DFT results

1. Y₂Sc₃GaN₆ (C2/m), (100) face, d_slab = 13.7 Å: DFT-HSE06 γ_surf 0.87 J/m^2
2. ScPt₂Ga₇ (Fmmm), point defect Sn_Ga (12-fold site), substitution level 1/21: rev-vdW-DF2 DOS near EF (about ±0.4 eV) 0.285 states/eV per atom
3. Ca₄AgAu₂Bi (R3̄m): PET-OMat-S (machine-learned potential) G_Hill 15.79 GPa, Young's modulus E in the Hill approximation 40.81 GPa, c11 68.61 GPa, c12 31.40 GPa, c13 25.03 GPa, c33 29.68 GPa
4. In₂GaAs₃ (Cmc2₁), (100) face, d_slab = 8.2 Å: rev-vdW-DF2 electron affinity 3.95 eV